First-principles data

crystal; space group; case; functional; remark; result; experiment
Mn2CoPd; P4/mmm; -; PBEsol; doubtful; mean Fermi velocity 3.318 10⁵ m/s; -
Ni3B2; Immm; +2% uniaxial strain along [001]; PBEsol; -; "density of states within about 0.2 eV of the Fermi level 0.382 states/eV per atom; energy relative to the unstrained cell 1.937 meV/atom; uniaxial stress, positive in tension 3.901 GPa"; -
Ti4Mn3Ru; Pmmm; -2.4% biaxial strain in the (001) plane, other dimensions held; r2SCAN; doubtful; net magnetic moment 0.23 μB/atom; -
MoMnIrGe; F-43m; -; PBEsol+SOC; doubtful; "density of states within about 0.2 eV of the Fermi level 0.365 states/eV per atom; largest spin moment on one atom 2.694 μB; largest orbital moment on one atom, in size 0.055 μB"; -
Zr2NiBiP; P63/mmc; -; BLYP; -; density of states within about 0.2 eV of the Fermi level 0.834 states/eV per atom; -
LuAuAg; I4mm; -; LDA; -; "density of states within about 0.2 eV of the Fermi level 0.322 states/eV per atom; mean Fermi velocity 6.852 10⁵ m/s"; -
Pd4Ni4Pt; I4/mmm; -; SevenNet-0 (machine-learned potential); -; formation energy 0.00 eV/atom; -
Ta3Nb4Co6; R-3m; +1.5% biaxial strain in the (0001) plane; MACE-MPA-0 (machine-learned potential); -; "energy relative to the unstrained cell 7.626 meV/atom; mean in-plane stress, positive in tension 5.565 GPa"; -
SbTeSe3; P21/m; at 3 GPa; OFR2; doubtful: the cell's symmetry or starting geometry may have kept it from a lower structure; density of states within about 0.2 eV of the Fermi level 0.356 states/eV per atom; -
Ce2Se2BrCl; P-4m2; -; PBEsol+SOC; -; net magnetic moment 0.30 μB/atom; -
Pb5MgSe3S3; P4/mmm; -; r2SCAN; doubtful; "mean electronic relative permittivity 13.47; long-wavelength refractive index (mean over directions) 3.670"; -
HfTiMn3Ge4; Fmm2; -; PBEsol; -; computed band gap 0.00 eV; -
BaLuCuFeO5; P4mm; +1.5% uniaxial strain along [110]; HSE06; not the ground state; net magnetic moment 0.56 μB/atom; -
Sn6Ge5Si5; P3m1; +2% biaxial strain in the (0001) plane; HSE06; -; computed band gap 0.00 eV; -
Cd2HgS3; P3m1; -; PET-OMAD-S (machine-learned potential); -; bulk modulus 60 GPa; -
Ru3B2; Imma; -; PBEsol; -; "density 9.691 g/cm³; mean distance to the nearest neighbour 2.108 Å; lattice constant a 2.759 Å; lattice constant b 5.702 Å; lattice constant c 14.15 Å; mean distance from the Ru site to its first shell of neighbours 2.153 Å"; -
PbVS3; Cmc21; -; PBEsol; -; largest spin moment on one atom 0.876 μB; -
Hf2Zr2C2SeS; P3m1; P3m1 order with 37% unlike pairs; r2SCAN; -; volume 15.7 Å³/atom; -
NiPt2Cu5; Pmmm; -; PET-OMat-S (machine-learned potential); -; volume 12.8 Å³/atom; -
C4H6O2S2; P-1; -; HSE06+D3; -; "computed smallest direct gap 3.924 eV; hole mass (harmonic mean over directions) 5.852 m_e"; -
NbMoS4; R3m; -; r2SCAN+D3(BJ); -; volume 18.4 Å³/atom; -
Sn6Ge5Si; P3m1; -; vdW-DF-cx; doubtful: it includes the strain energy of another functional's geometry; formation energy 0.11 eV/atom; -
TaSn3S8; P-3m1; -1% biaxial strain in the (0001) plane; HSE06+D3(BJ); -; computed band gap 0.00 eV; -
MgZn2Hg2Te5; Cm; -; r2SCAN; -; mean electron effective mass 0.09 m_e; -
Sr2NiO2Cl2; I4/mmm; spins alternating (101) planes; r2SCAN; -; "density of states within about 0.4 eV of the Fermi level 0.189 states/eV per atom; largest spin moment on one atom 0.654 μB"; -
CaAt2; P-3m1; -; DD-RSH-CAM; -; computed smallest direct gap 4.719 eV; -
LaRu12; I4/mmm; -; PET-OMat-S (machine-learned potential); -; "elastic constant C44 55.39 GPa; Poisson's ratio (Hill average) 0.300; longitudinal speed of sound in a polycrystal 4.990 km/s; transverse speed of sound in a polycrystal 2.666 km/s; elastic Debye temperature 353.9 K"; -
VWMoPd; I4mm; -; SOGGA; doubtful: it includes the strain energy of another functional's geometry; formation energy -0.04 eV/atom; -
Mn7Ni; I4/mmm; -; MACE-MPA-0 (machine-learned potential); not the ground state; formation energy -0.03 eV/atom; -
GaAlBSb3; Cm; -; HSE06; -; "computed smallest direct gap 0.984 eV; hole mass (harmonic mean over directions) 0.147 m_e; shear modulus (Hill average) 44.25 GPa; Young's modulus (Hill average) 108.8 GPa; Poisson's ratio (Hill average) 0.229; Vickers hardness (empirical estimate) 6.682 GPa"; -
GaSnBi; I4mm; +1% biaxial strain in the (100) plane; HSE06; -; volume 25.9 Å³/atom; -
Li2SiF6; P321; -; r2SCAN; -; formation energy -3.38 eV/atom; formation enthalpy = -704.4 kcal/mol (298 K)